GeSi3O8 (space group Immm) | r2SCAN, quasi-harmonic to first order | thermal expansion coefficient along the c axis at room temperature calculated with r2SCAN 5.4 ppm/K
AlSiP3 (space group Pnma, orthorhombic) | r2SCAN, quasi-harmonic to first order | thermal expansion coefficient along the c axis at room temperature calculated with r2SCAN 8.9 ppm/K